* wurtzite GaN with Ca on 16.7% of the cation sites and Hf on 16.7% of the cation sites, (0001) film at -2% biaxial strain, one quasi-random Ga32Ca8Hf8N48 cell: PBEsol (remark: not checked against measurements) lattice constant a 3.282 Å, lattice constant c 5.395 Å
* amorphous SiOC (9 at.% C, no H, modeled as Si$_{42}$C$_{10}$O$_{64}$), one HCl molecule, deepest energy well in a single cell, centered 3.16 Å from the closest atom of the undisturbed matrix, with a closest contact of 1.96 Å between H and O: PBE0-D3(BJ) on r2SCAN+rVV10 geometries (remark: not checked against measurements; the glass is a bond-switching model; for the intact gas, which may also react with the glass) solution energy (from the free gas, negative if bound) -0.43 eV